Calculated properties

SiO2 on the polar faces of GaN, added O atom (bonded to 1 H at 0.97 Å and 2 Ga at 1.99 to 2.01 Å; 0.6 Å into the amorphous SiO2 from the interface at the Ga face (0001) of GaN) at a Ga dangling bond (backed by three N) with added OH (charge 0; 0.4 Å into the amorphous SiO2 from the interface at the Ga face (0001) of GaN) in a stack by r²SCAN ΔSCF on HSE06 geometries (remark: atoms' shifts narrowly missed their lab check; one small model of the interface) => core-level O 1s binding-energy shift (relative to the mean line inside the amorphous SiO2 without the defect) -0.20 eV
gas-phase dissociation CoCl2(thf)⁺ → CoCl(thf) + Cl⁺, thf: tetrahydrofuran by ωB97M-V//ωB97X-D3(BJ) (remark: not checked against measurements) => dissociation energy at 0 K 7.81 eV
H2 adsorbed on (111)-oriented iridium after prior adsorption of 1.2 C₅H₅ groups per nm², 1.61 nm² surface supercell by optB88-vdW//rev-vdW-DF2 (remark: the same calculation in rev-vdW-DF2 missed its lab check on clean surfaces; the clean surface's cell may differ in width) => change in adsorption energy from the clean surface (positive if weaker) -0.05 eV
a shorted capacitor of wurtzite Al0.67Sc0.33N (0001) between Mo(110) electrodes, 8 cation planes thick, ordered alloy with zigzag chains of the rarer cation, bcc Mo strained to fit the film, abrupt single-domain model, with 1/3 N removed and 1/3 O added for each outermost cation at its top interface by RPBE on r²SCAN+rVV10 geometries (remark: not checked against measurements; such voltages were far off in lab checks, mostly with the wrong sign) => built-in voltage (top electron barrier minus bottom, at zero displacement field) -0.24 V
Pd2Si (space group P-62m), B interstitial, alternative low-energy site, B coordinated by 6 Pd and 2 Si, host Si displaced off lattice sites, 1.06 Å from the nearest ideal Si site by r²SCAN+rVV10 on rescaled r²SCAN geometries (remark: not checked against measurements) => relative energy (above r2SCAN's most stable site, which has B next to 2 Si and 3 Pd; without zero-point energy) 0.10 eV
beta-Ga2O3 (space group C2/m), Al on Ga's site next to Ca on Ga's site, charge +1, spin 1, on the Ga site with 6 O at a mean 2.00 Å and the Ga site with 6 O at a mean 2.00 Å, about C1 symmetry, nucleus: Al with 6 O at 1.88 to 1.96 Å, part of the defect, 5.24 Å from the atom with the most spin by PBEsol on HSE06 geometries (remark: the isotropic part lacks core polarization) => isotropic ²⁷Al hyperfine coupling a -6.59 MHz, axial ²⁷Al hyperfine coupling b (A∥ = a + 2b) 0.35 MHz
clean (10-10) surface of GaN, F atom (bonded to Si, and to Ga of the surface; F-Si 1.76 Å, F-surface Ga 2.04 Å) of intact adsorbed SiF4, at a coverage of 1.01/nm² by r²SCAN ΔSCF on r²SCAN+rVV10 geometries (remark: its lab check passed, but had no case like this; partly dissociated, with a bond stretched by over 18%) => core-level F 1s binding energy (from the vacuum level of the adsorbate-free surface, calibrated to one measured line) 691.20 eV
hydroxyl-terminated MgO(111) with 13.1 bridging OH groups per square nanometer, C atom (in C5H5MgO3; bonded to H, O and 2 C; one of 2 alike) of the adsorbed product of the step O-Mg(C5H5)* + O3 → O-Mg(C5H5O3)* (earlier: MgCp2 binds at O-H and loses Cp as CpH), at a coverage of 1.09/nm² by PBEsol ΔSCF on r²SCAN+rVV10 geometries (remark: not checked against measurements; the product may have lower forms) => core-level C 1s binding-energy shift (relative to C bonded to H, 2 C and Mg in gaseous MgCp2) -0.71 eV
surface reaction of adsorbed ScBr3 with adsorbed H, giving adsorbed ScBr2 and HBr, on the mixed Sc/Si-terminated (010) face of ScSi with axes ordered c < a < b by rev-vdW-DF2 (remark: this method puts whole depositions too far uphill) => reaction energy (each species adsorbed separately) 3.15 eV
L12 Al3Sc Σ5 (310)[001] STGB containing Mg substituted for Al, number of solute atoms per unit GB area = 0.95 nm⁻² by r2SCAN => shortest Mg-Al distance 2.77 Å, shortest Mg-Sc distance 3.00 Å, expansion normal to the boundary, relative to the clean one 0.02 Å
wurtzite ZnO, N at the O position paired with an O monovacancy, q = +2, point group Cs by HSE06 at r²SCAN's lattice => mean distance from N to 2 Zn neighbours (for the defect's N) 1.911 Å
CH3CHCH2 adsorbed on Si/Ti-terminated C54-TiSi2(131) (axes a < b < c) by RPBE//rev-vdW-DF2 (remark: the same calculation in rev-vdW-DF2 missed its lab check) => adsorption energy (negative if bound) -0.44 eV, formation energy (against CH4(g) and H2(g)) 2.60 eV
(0001) face of 4H-SiC with one hydrogen atom bonded to every surface silicon atom, etch step (*C)3Si• + CH3F(g) → (*C)3SiF + CH3(g) (the dangling bond taking F from CH3F), 0.98 nm² supercell by transition-state theory on rev-vdW-DF2//r²SCAN+rVV10 (remark: r2SCAN+rVV10 missed its lab check on barriers; a barrierless path may exist; on the hexagonally stacked one of this polytype's two terraces; semilocal DFT tends to lower or remove radicals' barriers) => log10 of the rate of crossing the barrier in s⁻¹ (from the gas at 1 Torr, per free site, 25 °C) -1.5, log10 of the rate of crossing the barrier in s⁻¹ (from the gas at 1 Torr, per free site, 250 °C) 0.8, log10 of the rate of crossing the barrier in s⁻¹ (from the gas at 1 Torr, per free site, 600 °C) 2.2, log10 of the rate constant of crossing the barrier in s⁻¹ (from the adsorbed state, 25 °C) 5.5
α-quartz-type SiO2(10-10) with a vicinal silanol density of 7.6 per nm², surface O atom (bonded to Si, and to Si of the adsorbate; accepting an H bond from O; 0.2 Å below the adsorbate-free surface's top heavy atom) beside the adsorbed product of the step O-H* + SiH3(NiPr2) → O-SiH3* + HNiPr2, at a coverage of 0.76/nm² by r²SCAN on r²SCAN+rVV10 geometries (remark: the product may have lower forms) => Bader charge of O (ground state) -1.63 e, Bader charge of O (with the core hole, counting its charge) -0.93 e
the reaction Ni(tmeda)Cl2* + AlH(CH3)2* → Ni(tmeda)Cl* + AlH(CH3)2Cl* on Al-terminated NiAl(100), tmeda: tetramethylethylenediamine by harmonic transition-state theory on rev-vdW-DF2 (remark: this method missed its lab check on barriers; a bond is so stretched that an adsorbate may be little more than its pieces; the barrier may be far too high, as the path may not begin at the reactant's lowest pose; only an estimate, as no saddle converged) => log10 of the backward rate constant in s⁻¹ (300 °C, per site at unit coverages) 8.7
short-circuited RuAl(110)/Hf0.5Zr0.5O2(001)/RuAl(110) capacitor with a ferroelectric Pca2_1 film, 8 cation planes thick, ordered alloy, CsCl-type RuAl strained to fit the film, abrupt single-domain model, polarization counted from cubic fluorite, with 1 O removed for each outermost cation at its top interface, polarized away from the top interface by PBEsol on r²SCAN+rVV10 geometries (remark: not checked against measurements) => out-of-plane electric field in the film (negative if it opposes the polarization) 1.6 MV/cm
bcc Mo bicrystal with In at its Σ3 (110) twist boundary, solute coverage of one atom per 0.84 nm² by RPBE (remark: only its sign in r2SCAN was checked against measurements) => Rice-Wang change in the work of separation per solute atom (negative if embrittling) (solute left where the cleavage finds it) -2.05 eV
threefold-coordinated Ga with a dangling bond, bonded to two As and one O, near the interface of Al2O3 on the cation-terminated In0.5Ga0.5As(001) surface, 0.5 Å into the In0.5Ga0.5As from interface 2, the lower cation-terminated (001) face of In0.5Ga0.5As against Al2O3, total charge 0, reaction: Ga• + HCl → Ga-Cl + H by r²SCAN+rVV10 (remark: one path at one site in one model; the dangling bond's spin starts on another atom; not checked against measurements) => reaction energy from separated reactants to separated products 0.29 eV
diamond-cubic Ge, Li at a substitutional site by r2SCAN => Bader charge of the Li atom (defect charge -2) 0.82 e, Bader charge of the Li atom (defect charge -3) 0.81 e
a-In-Zn-O (cation ratio In:Zn = 1:2), O atom (bonded to 1 In and 3 Zn; 1.74 Å from the defect) at interstitial H (charge -1; as a hydroxyl; nearest metals Zn at 2.4 Å, Zn at 2.4 Å, Zn at 2.4 Å, Zn at 2.4 Å and In at 2.5 Å) by HSE06 on r²SCAN geometries (remark: such values missed their lab check; a learned potential made the glass; it may ionize in a larger cell; metals trap two of the electrons, and in HSE06 such forms are almost never as stable as charge +1) => quadrupole coupling C_Q of ¹⁷O 2.54 MHz
w-AlN, Li at the Al position paired with Ti at the Al position, charge +1, spin 1, about C1 symmetry, nucleus: Ti with 4 N at 1.84 to 1.94 Å, part of the defect, 5.0 Å from the atom with the most spin by r²SCAN on HSE06 geometries (remark: not checked against measurements; the ground state is unsure; the sign means little, as η is near 1) => quadrupole coupling eQVzz/h of ⁴⁷Ti 20.3 MHz
an O vacancy with added NH near the interface of amorphous Al2O3 on amorphous InGaZnO4, 0.7 Å into the amorphous InGaZnO4 from interface 2 by HISS (remark: one site in one model; a lower structure may be missing; the passivant doesn't stay bonded at the defect; includes a wider rearrangement of the stack; an unsure charge correction; not checked against measurements) => binding energy (positive if bound) relative to a free NH radical (Fermi level at the VBM of amorphous InGaZnO4) 8.15 eV
clean Cu(111) surface, one impact of a neutral 5 eV O atom, incident at 90° to the surface plane, undeflected path 0.71 Å from one Cu and 1.90 Å from a second, both in the topmost layer, target temperature 0 K, depth increasing inward from the highest host atom by r²SCAN molecular dynamics (remark: the total energy wasn't well conserved; one trajectory, not a mean) => kinetic energy of the slab (at 40.4 fs) 2.32 eV, kinetic energy of the slab (at 47.9 fs) 1.64 eV, kinetic energy of the slab (at 89.8 fs) 1.16 eV, kinetic energy of the slab (at 133.6 fs) 1.71 eV, kinetic energy of the slab (at 184.5 fs) 2.23 eV, kinetic energy of the slab (at 271 fs) 2.47 eV
fluorinated m-ZrO2(-111), F areal density 18.0 × 10¹⁴ cm⁻², reaction Zr(OiPr)* + F* + iPrOH(g) → Zr(OiPr)2* + HF(g) at a top Zr atom (originally bonded to 6 F; already out on the surface, 6.4 Å from its lattice site), after surface restructuring, in a cell of 1.33 nm² by HSE06-D3(BJ)//r²SCAN+rVV10 (remark: not checked against measurements; includes a rearrangement of the surface; the last uptake includes an O atom's return to its site; the surface has many rebuilt forms, and lower ones may exist; the surface is metastable, as it has a lower form) => reaction energy of the ligand's uptake -0.50 eV